We ran r²SCAN on Ru_i in ordered Mg0.5Zn0.5O (#26) (ordered alloy) (remark: the spin is unsure; a lower state may be missing) and found that its number of unpaired electrons in the +4 charge state is 2, its number of unpaired electrons in the +3 charge state is 1, its number of unpaired electrons in the +2 charge state is 0.0, its number of unpaired electrons in the +1 charge state is 3, its number of unpaired electrons in the 0 charge state is 2 and its Ru site-projected magnetic moment inside the PAW augmentation sphere, defect charge +4 is 1.47 Bohr magnetons.
When Mn_i in rutile GeO2 is calculated with r²SCAN (remark: a lower state may be missing), the number of unpaired electrons in the +4 charge state is 3, the number of unpaired electrons in the +3 charge state is 4, the number of unpaired electrons in the +1 charge state is 4, the Mn site-projected magnetic moment inside the PAW augmentation sphere, defect charge +4 is 2.77 Bohr magnetons, the Mn site-projected magnetic moment inside the PAW augmentation sphere, defect charge +3 is 3.60 Bohr magnetons and the Mn site-projected magnetic moment inside the PAW augmentation sphere, defect charge +1 is 3.81 Bohr magnetons.
When Co_Ga in ordered Ga0.75Al0.25P (#215) (ordered alloy) is calculated with r²SCAN, the number of unpaired electrons in the +1 charge state is 1, the number of unpaired electrons in the -1 charge state is 3, the number of unpaired electrons in the -2 charge state is 2, the Co site-projected magnetic moment inside the PAW augmentation sphere, defect charge +1 is 0.92 Bohr magnetons, the Co site-projected magnetic moment inside the PAW augmentation sphere, defect charge -1 is 2.17 Bohr magnetons and the Co site-projected magnetic moment inside the PAW augmentation sphere, defect charge -2 is 1.70 Bohr magnetons.
We ran r²SCAN on Pt_i in B4C (#8) (remark: the spin is unsure; a lower state may be missing) and found that its number of unpaired electrons in the +2 charge state is 0.0, its number of unpaired electrons in the +1 charge state is 1, its number of unpaired electrons in the 0 charge state is 0.0, its number of unpaired electrons in the -2 charge state is 0.0 and its Pt site-projected magnetic moment inside the PAW augmentation sphere, defect charge +1 is 0.27 Bohr magnetons.
We ran r²SCAN on Pt_In in ordered In0.25Al0.75As (#215) (ordered alloy) (remark: the spin is unsure) and found that its number of unpaired electrons in the +2 charge state is 1, its number of unpaired electrons in the -2 charge state is 1, its number of unpaired electrons in the -3 charge state is 0.0, its Pt site-projected magnetic moment inside the PAW augmentation sphere, defect charge +2 is 0.25 Bohr magnetons and its Pt site-projected magnetic moment inside the PAW augmentation sphere, defect charge -2 is 0.38 Bohr magnetons.
When Ta_Al in MgAl2O4 spinel (#227) is calculated with r²SCAN (remark: the spin is unsure), the number of unpaired electrons in the +2 charge state is 0.0, the number of unpaired electrons in the +1 charge state is 1, the number of unpaired electrons in the 0 charge state is 2, the number of unpaired electrons in the -1 charge state is 3, the Ta site-projected magnetic moment inside the PAW augmentation sphere, defect charge +1 is 0.72 Bohr magnetons and the Ta site-projected magnetic moment inside the PAW augmentation sphere, defect charge 0 is 1.35 Bohr magnetons.
We ran r²SCAN on Ca on Hf's site in HfZrO4 (P-1) (an ordered alloy) and found that its number of unpaired electrons in the 0 charge state is 0.0, its number of unpaired electrons in the -1 charge state is 1 and its number of unpaired electrons in the -2 charge state is 0.0.
We ran r²SCAN on Nb_Si in zircon-type HfSiO4 (remark: the spin is unsure) and found that its number of unpaired electrons in the +1 charge state is 0.0, its number of unpaired electrons in the 0 charge state is 1, its number of unpaired electrons in the -1 charge state is 2, its number of unpaired electrons in the -4 charge state is 1, its number of unpaired electrons in the -5 charge state is 0.0 and its Nb site-projected magnetic moment inside the PAW augmentation sphere, defect charge 0 is 0.67 Bohr magnetons.
We ran r²SCAN on interstitial N in cubic Sc2O3 (Ia-3) (remark: the spin is unsure; a lower state may be missing; the guest may have taken a host atom's site) and found that its number of unpaired electrons in the -3 charge state is 0.0.
We ran r²SCAN on Ru_Zr in PbZrO3 (#55) (remark: the spin is unsure) and found that its number of unpaired electrons in the +4 charge state is 0.0, its number of unpaired electrons in the +3 charge state is 1, its number of unpaired electrons in the +2 charge state is 2, its number of unpaired electrons in the +1 charge state is 3, its number of unpaired electrons in the 0 charge state is 2 and its number of unpaired electrons in the -1 charge state is 1.
We ran r2SCAN+rVV10 on Na_Mg in ordered Mg0.75Cd0.25Te (#215) (ordered alloy) and found that its number of unpaired electrons in the 0 charge state is 1 and its number of unpaired electrons in the -1 charge state is 0.0.
When Ir on Al's site in InAlP2 (P-4m2) is calculated with r²SCAN (remark: the spin is unsure; a lower state may be missing), the number of unpaired electrons in the +1 charge state is 1 and the Ir site-projected magnetic moment inside the PAW augmentation sphere, defect charge +1 is 0.34 Bohr magnetons.
We ran r2SCAN+rVV10 on W_Ge in ordered GeSe0.75S0.25 (#2) (ordered alloy, 2i site coordinated by 1 S and 2 Se, mean distance 2.53 Å) (remark: the spin is unsure) and found that its number of unpaired electrons in the +1 charge state is 3, its number of unpaired electrons in the 0 charge state is 2, its number of unpaired electrons in the -1 charge state is 1, its number of unpaired electrons in the -2 charge state is 0.0, its W site-projected magnetic moment inside the PAW augmentation sphere, defect charge +1 is 2.19 Bohr magnetons and its W site-projected magnetic moment inside the PAW augmentation sphere, defect charge 0 is 1.61 Bohr magnetons.